First-principles data

| Crystal | Case | Method | Remark | log10 P at 25 °C for that cell (dilute-gas permeability P in mol/(m·s·Pa)) | log10 P at 200 °C for that cell (dilute-gas permeability P in mol/(m·s·Pa)) | log10 P at 400 °C for that cell (dilute-gas permeability P in mol/(m·s·Pa)) | log10 P at 900 °C for that cell (dilute-gas permeability P in mol/(m·s·Pa)) |
|---|---|---|---|---|---|---|---|
| non-crystalline SiO2 | one CO molecule, at one cell's bottleneck, in a ring of 7 Si and 7 O atoms, centred 2.09 Å from the nearest atom of the undisturbed glass, closest contact C to O 2.57 Å | transition-state theory on r2SCAN+rVV10 | not checked against measurements; a learned potential made the glass; uncertain by an order of magnitude or more; a real film may be far more permeable | -28.1 | -23.5 | -21.1 | -18.5 |